V2Sn3S10 (C2/m) was studied in r²SCAN+D3(BJ), where its ΔHf equals -0.69 eV per atom.

AuCuSb2O2Se2 (P-4m2) was studied in TM, where its ΔHf equals -0.59 eV per atom.

Within MACE-MPA-0+D3(BJ) (machine-learned potential), CdClI (P2/m) is found to have a ΔHf of -1.09 eV per atom.

ScMn3Au12 (P4/mmm) was studied in PBEsol (remark: not the ground state), where its ΔHf equals -0.11 eV per atom.